compound & space group & functional & result \\
\hline
C$_{25}$H$_{30}$Ag$_2$B$_2$F$_8$N$_{10}$O$_2$ & P1 & r2SCAN+rVV10 & number of electrons in occupied 4d states per Ag atom 9.8; occupied Ag 4d band centre relative to the VBM -1.93 eV; number of electrons in occupied 2p states per B atom 0.8; occupied B 2p band centre relative to the VBM -7.26 eV; number of electrons in occupied 2p states per C atom 2.7; occupied C 2p band centre relative to the VBM -5.74 eV \\
CaMo$_2$O$_4$ & Cm & r2SCAN+U & number of electrons in occupied 4d states per Mo atom 4.1; occupied Mo 4d band centre relative to the VBM -3.19 eV; number of electrons in occupied 2p states per O atom 5.1; occupied O 2p band centre relative to the VBM -4.08 eV \\
Na$_2$BiSbSe$_4$ & I$\bar{4}$m2 & r2SCAN+rVV10 & number of electrons in occupied 4p states per Se atom 4.8; occupied Se 4p band centre relative to the VBM -2.44 eV \\
Sc$_3$Ti$_2$NbN$_6$ & C2/m & r2SCAN & number of electrons in occupied 2p states per N atom 4.2; band center ε_2p − E$_F$ of occupied N states -4.89 eV \\
Ta$_4$Nb$_4$Au & I4/mmm & r2SCAN & number of electrons in occupied 5d states per Ta atom 3.9; band center ε_5d − E$_F$ of occupied Ta states -1.98 eV; number of electrons in occupied 4d states per Nb atom 4.3; band center ε_4d − E$_F$ of occupied Nb states -1.80 eV; number of electrons in occupied 5d states per Au atom 9.4; band center ε_5d − E$_F$ of occupied Au states -5.81 eV \\
Au6InO8Cl & Fm-3m & r2SCAN & number of electrons in occupied 2p states per O atom 4.9; band center ε_2p − E$_F$ of occupied O states -5.60 eV; number of electrons in occupied 3p states per Cl atom 5.7; band center ε_3p − E$_F$ of occupied Cl states -1.93 eV \\
C$_2$H$_6$Br$_2$S & P2$_1$/c & r2SCAN+rVV10 & number of electrons in occupied 2p states per C atom 3.4; number of electrons in occupied 1s states per H atom 0.6; occupied H 1s band centre relative to the VBM -5.16 eV; number of electrons in occupied 3p states per S atom 3.7; number of electrons in occupied 4p states per Br atom 5.3; occupied Br 4p band centre relative to the VBM -1.29 eV \\
YScPt$_2$Ga$_2$ & P$\bar{3}$m1 & r2SCAN & number of electrons in occupied 4d states per Y atom 1.9; band center ε_4d − E$_F$ of occupied Y states -2.68 eV; number of electrons in occupied 3d states per Sc atom 1.8; band center ε_3d − E$_F$ of occupied Sc states -2.46 eV; number of electrons in occupied 5d states per Pt atom 8.9; band center ε_5d − E$_F$ of occupied Pt states -3.59 eV \\
Ba$_2$BiV$_3$O$_{11}$ & P2$_1$/c & r2SCAN & number of electrons in occupied 3d states per V atom 3.0; occupied V 3d band centre relative to the VBM -2.98 eV; number of electrons in occupied 2p states per O atom 4.9; occupied O 2p band centre relative to the VBM -1.99 eV \\
La2PtZnIn & P21/m & r2SCAN & number of electrons in occupied 3d states per Zn atom 9.9; band center ε_3d − E$_F$ of occupied Zn states -7.26 eV; number of electrons in occupied 5s states per In atom 1.3; band center ε_5s − E$_F$ of occupied In states -5.41 eV; number of electrons in occupied 5p states per In atom 2.6; band center ε_5p − E$_F$ of occupied In states -1.50 eV \\
C$_6$H$_{15}$BrN$_2$O$_4$ & P2$_1$ & r2SCAN+rVV10 & number of electrons in occupied 2p states per N atom 3.9; occupied N 2p band centre relative to the VBM -7.29 eV; number of electrons in occupied 4p states per Br atom 5.6; occupied Br 4p band centre relative to the VBM -0.54 eV \\
ordered LiI$_{0.25}$Br$_{0.25}$Cl$_{0.5}$ & Pmn2$_1$ & r2SCAN+rVV10 & number of electrons in occupied 5p states per I atom 5.7; occupied I 5p band centre relative to the VBM -0.51 eV; number of electrons in occupied 4p states per Br atom 5.7; occupied Br 4p band centre relative to the VBM -1.45 eV; number of electrons in occupied 3p states per Cl atom 5.8; occupied Cl 3p band centre relative to the VBM -2.21 eV \\
Li$_4$VTe$_3$O$_{12}$ & P2 & r2SCAN & number of electrons in occupied 2p states per O atom 5.0; occupied O 2p band centre relative to the VBM -3.94 eV \\
Sr$_2$Mg$_3$Zn$_2$ & C2/m & r2SCAN & number of electrons in occupied 3d states per Zn atom 10; band center ε_3d − E$_F$ of occupied Zn states -7.33 eV \\
Cs$_2$Rb$_5$O$_2$Cl$_3$ & I4/mmm & r2SCAN+rVV10 & number of electrons in occupied 5p states per Cs atom 5.9; occupied Cs 5p band centre relative to the VBM -9.49 eV; number of electrons in occupied 4p states per Rb atom 6.0; occupied Rb 4p band centre relative to the VBM -11.57 eV; number of electrons in occupied 2p states per O atom 5.5; occupied O 2p band centre relative to the VBM -0.57 eV \\
Y2Mo2O7 & I41/a & r2SCAN+U & number of electrons in occupied 4d states per Y atom 1.1; occupied Y 4d band centre relative to the VBM -4.50 eV; number of electrons in occupied 4d states per Mo atom 3.7; occupied Mo 4d band centre relative to the VBM -3.96 eV; number of electrons in occupied 2p states per O atom 4.9; occupied O 2p band centre relative to the VBM -4.03 eV \\